Simulation summary

Task: estimate the PBEsol result for tetragonal CaTc2P2 (calcium technetium phosphide) in I4/mmm.
Answer: ρ_calc 6.14 g/cm³ and DOS at the Fermi level 0.69 per eV per atom

Task: estimate the r2SCAN result for monoclinic V3H2 (vanadium hydride) in C2/m.
Answer: ω_max(Γ) without LO-TO splitting 1911 cm⁻¹, lowest optical phonon frequency 137 cm⁻¹ and H vibrational wavenumber (in phase with its own images) 1147 cm⁻¹

Q: What does r²SCAN, of the electrons alone, at long wavelengths give for baddeleyite-type NbON in P21/c?
A: The real part of the refractive index is 3.067 and the optical birefringence is 0.317.

Task: estimate the HSE06 result for orthorhombic Cd3O2S in Cmcm.
Answer: volume per atom 18.1 A^3/atom

Task: estimate the r²SCAN+rVV10 result for tetragonal MgIn2Te4 (magnesium indium telluride) in I-4.
Answer: ρ_calc 5.15 g/cm³, energy relative to the most stable decomposition products -17 meV/atom and atomization energy per atom 3.05 eV atom⁻¹
In the lab, MgIn2Te4 (β-Cu2HgI4 type, I-42m) shows a density of 5.39 g/cm³.

Task: estimate the r2SCAN result for tetragonal MnPt5As (manganese platinum arsenide) in P4/mmm.
Answer: ρ_calc 16.59 g/cm³, energy relative to the most stable decomposition products -6 meV/atom, atomization energy per atom 5.36 eV atom⁻¹ and DOS at the Fermi level 0.40 per eV per atom

Q: What does r²SCAN+rVV10 give for cubic intermetallic BaAl2 in Fd-3m?
A: The enthalpy of formation is -0.26 eV atom⁻¹.

Q: What does r²SCAN+rVV10 give for monoclinic NbNaB2O6 in Cc?
A: The ρ_calc is 3.21 g/cm³, the energy relative to the most stable decomposition products is 63 meV/atom and the atomization energy per atom is 6.41 eV atom⁻¹.

Q: What does r2SCAN give for ThSiO4 in P21/c (temperature: 600)?
A: The lattice thermal conductivity along the most conductive direction at 600 K (BTE, r2SCAN) is 2.58 W/mK, the direction-averaged phonon thermal conductivity of the isotopically pure crystal at 600 K from the Boltzmann transport equation with r2SCAN is 2.21 W/mK, the 4-phonon to total scattering rate ratio for heat-carrying modes (phonon BTE, r2SCAN, 600 K) is 10 % and the phonon mean free path at 50% cumulative lattice thermal conductivity at 600 K (BTE, r2SCAN) is 10.1 nm.

Task: estimate the r2SCAN result for cubic LiSr2RhH6 (lithium strontium rhodium hydride) in Fm-3m.
Answer: volume per atom 11.3 A^3/atom

Task: estimate the r²SCAN, from the optical spectrum result for orthorhombic intermetallic Hf2Al3 in Fdd2.
Answer: ωp,intra 3.43 eV

Q: What does r²SCAN+rVV10 give for tetragonal intermetallic Li2SnBi in P4/mmm?
A: The width of the hyperbolic energy window is 0.98 eV, the C*ab is 13, the lightness in CIE L*a*b* colour space is 90, the CIELAB a* is 7, the b* color value (+ yellow, − blue) is 12 and the smallest principal value of ħω_p is 6.21 eV.

Task: estimate the G₀W₀@r²SCAN result for monoclinic Sr2CdWO6 (strontium cadmium tungsten oxide) in P21/c.
Answer: smallest direct quasiparticle gap from G0W0 on top of r2SCAN 5.23 eV and G₀W₀/r²SCAN gap difference Eg(direct) − Eg(fundamental) 0.09 eV

Task: estimate the r²SCAN+rVV10 with independent particles and HSE06's gap, where absorption reaches 1 per μm result for rutile SnO2 in P42/mnm (remark: 0.79 eV above the gap).
Answer: photon energy at which the absorption coefficient reaches 1 μm⁻¹ 3.70 eV

Q: What does r2SCAN give for LiBO2 in I-42d?
A: The bulk modulus K is 172 GPa.

Q: What does r2SCAN give for tetragonal NaLi2PdH3 (sodium lithium palladium hydride) in P4/mmm?
A: The volume per atom is 11.0 A^3/atom.

Q: What does r2SCAN give for hexagonal Y2BiIn3O9 (yttrium bismuth indium oxide) in P63cm?
A: The enthalpy of formation is -2.41 eV atom⁻¹.

Task: estimate the r2SCAN result for hexagonal HfO (hafnium oxide) in P-62m.
Answer: magnetic moment 0.00 μB per atom

Task: estimate the r2SCAN result for trigonal intermetallic Ba3CdIn2 in P-3m1.
Answer: width of the hyperbolic energy window 0.00 eV, C*ab 3, lightness in CIE L*a*b* colour space 84, CIELAB a* -2, b* color value (+ yellow, − blue) 2 and smallest principal value of ħω_p 3.74 eV

Task: estimate the r2SCAN result for monoclinic Zr2Se2S in C2/m.
Answer: magnetic moment 0.00 μB per atom

Task: estimate the derived from a calculation of effective masses (r²SCAN on HSE06+D3's structure, without spin-orbit coupling) result for rhombohedral Mg2P2Se6 in R-3.
Answer: r²SCAN mean in-plane hole mass 0.65 m₀

Task: estimate the BEEF-vdW result for rhombohedral Ca2Na2I3Br3 in R3.
Answer: calculated band-gap energy 3.83 eV

Q: What does r²SCAN, from the optical spectrum give for tetragonal Na6HCl3 in P4mm?
A: The ωp,intra is 2.10 eV.

Task: estimate the r²SCAN+D4, averaged at 300 K result for monoclinic Zn2P2S6 in C2/m.
Answer: avg. mh* 0.76 m₀